First-principles data

r²SCAN predicts that calcium metatantalate (C2/m, No. 12) has an electron effective mass m* of 1.22 m_0.
r2SCAN-L predicts that AlHf2N (P6_3/mmc, No. 194) (on the lattice of Ti2AlN) has a mean density of states in a window of roughly ±0.2 eV centred on E_F of 0.328 states/eV per atom.
r²SCAN gives Pt4ScY3 (P4/mmm, No. 123) a phonon contribution to the basal-plane electrical resistivity at 300 K of 11.83 uOhm cm, a phonon-induced electrical resistivity in the c direction at 300 K of 18.50 uOhm cm, a λ of 0.392 and an electronic MFP λ_e (T = 300 K) of 8.226 nm.
r²SCAN gives BeCdSSe (P-4m2, No. 115) a density of 4.626 g/cc, an average nearest-neighbor distance ⟨d_NN⟩ of 2.301 angstrom, a cell parameter a of 3.814 angstrom, a lattice parameter c of 11.47 angstrom and an average nearest-neighbor distance at the 4-coordinate Be site of 2.228 angstrom.
GGA-PBEsol predicts that BaLaO6SrTa (Cm, No. 8) (remark: without LO-TO splitting) has a maximum zone-center phonon frequency (no LO-TO splitting) of 767 cm-1.
LAK predicts that Be2P3SbSn2 (C2, No. 5) (remark: doubtful: it includes the strain energy of another functional's geometry) has an enthalpy of formation of -0.15 eV/atom.
GGA-PBEsol gives MgSe3Zn2 (P31m, No. 157) an elastic-constant Debye temperature T_D of 252.9 K.
r²SCAN gives KTlBa2Br6 (R3) (on the lattice of KTlPb2Br6) (remark: without LO-TO splitting) a maximum zone-center phonon frequency (no LO-TO splitting) of 157 cm-1.